{"formula": "α-cristobalite SiO2(101) with 4.9 single silanols per nm²", "case": "band of the Si-O stretch of OH bonded to Si (mixed with the motion of the slab's own bonds; bend of OH bonded to Si; the higher in wavenumber of 2 such; 5 modes per cell) at the reacting site after the step O-H* + HfCp2Cl2 → O-Hf(C5H5)2Cl* + HCl, 1.6 nm² cell", "xc": "PBEsol", "remark": "such values missed their lab check in r2SCAN+rVV10; the product may have lower forms", "ω_harm (intensity-weighted mean) [cm-1]": 944}